First-principles data

r²SCAN on r²SCAN+rVV10 geometries predicts that a surface O atom (bonded to H and Ga, and to Ti of the adsorbate; 0.9 Å below the adsorbate-free surface's top heavy atom) beside intact adsorbed Ti(NMe2)4 on am-InGaZnO4 with a surface OH concentration of 6.9 per nm² (0.86 nm⁻² coverage) (remark: one small patch, and a learned potential made the glass; the surface is metastable, as it has a lower form) has a Bader atomic charge q(O) in the electronic ground state of -1.32 e and a Bader charge of O with the core hole (hole charge included) of -0.83 e.
DD-RSH-CAM predicts that substitutional silver on the zirconium site in tetragonal zirconia (remark: less sure for a partly filled d or f shell) has a trap level Et − Ev (+/0) of 1.51 eV, a donor ionization energy (+/0) of 5.16 eV, a trap level Et − Ev (2-/3-) of 2.74 eV and a trap depth Ec − Et (2-/3-) of 3.92 eV.
RPBE predicts that LuRu3B2 (P6/mmm) (remark: not checked against measurements; the lattice has imaginary phonons at 295 K in one or more functionals) has a total Fermi surface area, summed over both spins of 26.6 Å⁻², a Fermi velocity averaged over the Fermi surface of 4.39 ×10⁵ m/s and a g(EF), electronic density of states per atom at the Fermi level of 0.613 states/(eV atom).
PW6B95-D3(BJ)//ωB97X-D3(BJ) predicts that RhCl(PF3)2 + SiH2Cl2 → Rh(SiH2Cl)Cl2(PF3)2 (gas phase, oxidative addition) (remark: the same calculation in ωB97M-V missed its lab check on transition metals' reaction enthalpies; a species has a lower, rearranged form) has a ΔH_rxn at 298 K of -48.8 kJ mol⁻¹.
rev-vdW-DF2 gives CH3CH2CH3* → CH3CH2CH2* + H* on Co/Si-terminated CoSi(100) a carbon-hydrogen distance in the activated complex (bond being broken) of 1.69 Å, a TS imaginary mode frequency with a frozen slab (absolute value) of 636 cm⁻¹, a q_Bader(ads) at the TS of -0.27 e and a ZPE correction to Ea,fwd of -0.10 eV.
scalar-relativistic r²SCAN gives a pair of neutral Si and Rh atoms in vacuum (lowest state identified, negative values mean the rhodium end is negative) a μ(R = 0.5 Å) of 0.27 D, a μ(R = 0.6 Å) of 3.03 D, a μ(R = 0.7 Å) of 0.99 D, a μ(R = 0.8 Å) of 2.05 D, a μ(R = 0.9 Å) of 3.42 D and a μ(R = 1 Å) of 3.55 D.
RPBE//r²SCAN+rVV10 predicts that the etch step (*Si)SiH(OH)2 → *SiH + Si(OH)2(g) (Si(OH)2 leaving) on Si(111):H with one H per top Si (cell area 1.15 nm²) (remark: r2SCAN+rVV10 missed its lab check on desorption) has an energy change of reaction through to fully separated products of 1.04 eV and a product desorption energy of -0.11 eV.
LAK with a full core hole on r²SCAN geometries predicts that an O atom (neighbours Ga at 1.85 Å (which has 4 O), Ga at 1.88 Å (4 O), In at 2.12 Å (5 O); 3.12 Å from the defect) at an O vacancy (charge +2; the missing O was bonded to 1 In and 2 Ga; nearest metals Ga at 2.2 Å, In at 2.6 Å, Ga at 3.0 Å, Zn at 3.4 Å and In at 3.5 Å) in amorphous 1:3:2 indium-gallium-zinc oxide (remark: such values missed their lab check; a learned potential made the glass; includes a lasting rearrangement of the glass) has an O K-edge absorption onset shift relative to the same atom without the defect of 0.28 eV and a ΔE_centroid (O K-edge XAS, relative to the same atom without the defect) of 0.11 eV.